- Nb<sub>4</sub>Se (space group #84): r2SCAN+rVV10 volume 18.4 Å³/atom
- Li<sub>5</sub>Sn (space group #63): r2SCAN volume 17.9 Å³/atom
- Sr<sub>2</sub>ZrCl<sub>8</sub> (space group #14): r2SCAN+rVV10 volume 28.9 Å³/atom
- Ca<sub>2</sub>Pd<sub>9</sub>B<sub>5</sub> (space group #156): PBE volume 15.3 Å³/atom
- Na<sub>2</sub>(N<sub>3</sub>)F (space group #12): r2SCAN volume 13.0 Å³/atom
- Cs<sub>2</sub>TlSrBr<sub>5</sub> (space group #140): r2SCAN volume 41.2 Å³/atom
- Cs<sub>2</sub>Zn<sub>2</sub>(SO<sub>4</sub>)<sub>3</sub> (space group #1): r2SCAN volume 18.8 Å³/atom
- LaTa2O5N (space group P4/mmm): r2SCAN volume 13.9 Å³/atom